Computed values

compound  space group  case  functional  result
fluorite-type CoSi2  -  isolated Cd solute atom  r2SCAN meta-GGA  solution energy of Cd relative to its pure element 2.44 eV; enthalpy of dissolution per Cd atom at saturation 2.44 eV; Cd solute misfit volume ΔV 10.0 Å³; binding energy of the cadmium–vacancy complex 1.08 eV
Pd2B  Pnnm  dilute Cd solute  r2SCAN meta-GGA  solution energy of Cd relative to its pure element 0.96 eV; enthalpy of dissolution per Cd atom at saturation 1.65 eV; Cd solute misfit volume ΔV 5.2 Å³; binding energy of the cadmium–vacancy complex 0.89 eV
TaVB3  Cmcm  isolated Cd solute atom  r2SCAN meta-GGA  solution energy of Cd relative to its pure element 3.21 eV; enthalpy of dissolution per Cd atom at saturation 3.21 eV; Cd solute misfit volume ΔV 6.6 Å³
Hf5CN4  R-3m  isolated Cd solute atom  r2SCAN meta-GGA  solution energy of Cd relative to its pure element 2.12 eV; enthalpy of dissolution per Cd atom at saturation 2.12 eV; Cd solute misfit volume ΔV 3.3 Å³
Ru2B3  P63/mmc  dilute Cd solute  r2SCAN meta-GGA  solution energy of Cd relative to its pure element 4.42 eV; enthalpy of dissolution per Cd atom at saturation 4.42 eV; Cd solute misfit volume ΔV 6.7 Å³; binding energy of the cadmium–vacancy complex 1.03 eV
Zr4N  Cmce  dilute Cd solute  r2SCAN meta-GGA  solution energy of Cd relative to its pure element 0.90 eV; enthalpy of dissolution per Cd atom at saturation 1.36 eV; Cd solute misfit volume ΔV -2.9 Å³
Co7Ni  Fm-3m  isolated Cd solute atom  r2SCAN meta-GGA  solution energy of Cd relative to its pure element 1.58 eV; enthalpy of dissolution per Cd atom at saturation 1.58 eV; Cd solute misfit volume ΔV 8.1 Å³
CoNi3Si8  Pm-3m  dilute Cd solute  r2SCAN meta-GGA  solution energy of Cd relative to its pure element 1.07 eV; enthalpy of dissolution per Cd atom at saturation 1.07 eV; Cd solute misfit volume ΔV 8.9 Å³
AlTiN2  R-3m  isolated Cd solute atom  r2SCAN meta-GGA  solution energy of Cd relative to its pure element 2.56 eV; enthalpy of dissolution per Cd atom at saturation 2.56 eV; Cd solute misfit volume ΔV 7.2 Å³